r2SCAN+rVV10 predicts that Sb3Te2S in No. 164 has a bulk modulus B_0 of 31 GPa.